Calculated properties

| compound | symmetry | system | method | theoretical band gap [eV] |
|---|---|---|---|---|
| Cd5S2Se3 | Imm2 | (100) surface, 4.2 Å film | hybrid DFT (HSE06) | 2.91 |
| TiNbZrGe2 | Cmmm | - | DFT (PBEsol) | 0.00 |
| NbZr2Hf2N5 | Imm2 | - | hybrid DFT (HSE06) | 0.00 |
| LaScSe2 | R-3m | (11-20) surface, 11.9 Å film | HSE12s | 0.00 |